{"compound": "o-HfO2", "space_group": "#29", "system": "defect pair of a tantalum atom occupying a hafnium lattice site and a carbon atom occupying an oxygen lattice site (TaHf–CO), defect charge -3, O site with CN = 4, C1 point symmetry", "method": "HSE06 at r2SCAN's lattice", "bond length r(C–Ta) in the defect centre [Å]": 1.963}